Task: estimate the r2SCAN meta-GGA result for IrPtSi (space group F-43m).
Answer: crystal density 15.40 g/cc, E_compound − E_competing phases -46 meV/atom, E_coh per atom 6.56 eV atom⁻¹ and DOS(E_F) 0.28 per eV per atom

Task: estimate the r2SCAN meta-GGA result for TaZn2Ga (space group I4/mmm).
Answer: crystal density 10.22 g/cc, E_compound − E_competing phases 170 meV/atom, E_coh per atom 3.45 eV atom⁻¹ and DOS(E_F) 0.39 per eV per atom

Q: What does r2SCAN meta-GGA give for TiAl2Si (space group I-4m2)?
A: The crystal density is 3.69 g/cc, the E_compound − E_competing phases is 17 meV/atom, the E_coh per atom is 4.55 eV atom⁻¹ and the DOS(E_F) is 0.22 per eV per atom.

Q: What does r2SCAN meta-GGA give for CsCu5AuP2 (space group P3m1)?
A: The crystal density is 7.47 g/cc, the E_compound − E_competing phases is 128 meV/atom, the E_coh per atom is 3.49 eV atom⁻¹ and the DOS(E_F) is 0.38 per eV per atom.

Q: What does r2SCAN meta-GGA give for Rh15IrAs8 (space group P-42m)?
A: The crystal density is 10.50 g/cc, the E_compound − E_competing phases is 13 meV/atom, the E_coh per atom is 5.15 eV atom⁻¹ and the DOS(E_F) is 0.32 per eV per atom.

Q: What does r2SCAN meta-GGA give for LiCa4LaMg2S8 (space group C2/m)?
A: The crystal density is 2.93 g/cc, the E_compound − E_competing phases is 57 meV/atom and the E_coh per atom is 4.68 eV atom⁻¹.

Task: estimate the r2SCAN meta-GGA result for CsY4SnSe4 (space group R-3m).
Answer: crystal density 5.34 g/cc, E_compound − E_competing phases 33 meV/atom, E_coh per atom 4.84 eV atom⁻¹ and DOS(E_F) 0.30 per eV per atom

Task: estimate the r2SCAN meta-GGA result for Al4Si3O12 (space group P21212).
Answer: crystal density 3.71 g/cc and E_coh per atom 6.39 eV atom⁻¹

Task: estimate the r2SCAN meta-GGA result for KNb5O8 (space group P4/m).
Answer: crystal density 5.86 g/cc, E_compound − E_competing phases -4 meV/atom, E_coh per atom 6.54 eV atom⁻¹ and DOS(E_F) 0.21 per eV per atom

Task: estimate the r2SCAN meta-GGA result for Nb2O3 (space group P4/mmm).
Answer: crystal density 5.55 g/cc, E_compound − E_competing phases 124 meV/atom, E_coh per atom 6.74 eV atom⁻¹ and DOS(E_F) 0.17 per eV per atom

Q: What does r2SCAN+rVV10 give for Li3Sb(OH)6Cl2 (space group P321)?
A: The crystal density is 2.61 g/cc, the E_compound − E_competing phases is 46 meV/atom and the E_coh per atom is 3.81 eV atom⁻¹.

Task: estimate the r2SCAN meta-GGA result for MoB2 (space group P63/mmc).
Answer: crystal density 6.83 g/cc, E_compound − E_competing phases 104 meV/atom, E_coh per atom 6.33 eV atom⁻¹ and DOS(E_F) 0.17 per eV per atom
In experiments on MoB2 (hexagonal, P6/mmm), the density is 7.78 g/cm³ (theoretical density). In experiments on MoB2 (phase not stated), the cohesive energy is 446.1 kcal/mol (derived from formation enthalpy at 298 K).

Q: What does r2SCAN meta-GGA give for Tl9GaTi3O12 (space group P1)?
A: The crystal density is 7.63 g/cc, the E_compound − E_competing phases is 18 meV/atom and the E_coh per atom is 4.60 eV atom⁻¹.

Q: What does r2SCAN meta-GGA give for NdYb2Ag2 (space group P4/mbm)?
A: The crystal density is 8.58 g/cc, the E_compound − E_competing phases is 29 meV/atom and the DOS(E_F) is 1.08 per eV per atom.

Task: estimate the r2SCAN meta-GGA result for Fe3PdAl4 (space group P4/mmm).
Answer: crystal density 6.09 g/cc, E_compound − E_competing phases 42 meV/atom, E_coh per atom 4.43 eV atom⁻¹ and DOS(E_F) 0.26 per eV per atom

Task: estimate the r2SCAN meta-GGA result for HfPd (space group Cmcm).
Answer: crystal density 12.80 g/cc, E_compound − E_competing phases -8 meV/atom, E_coh per atom 5.92 eV atom⁻¹ and DOS(E_F) 0.57 per eV per atom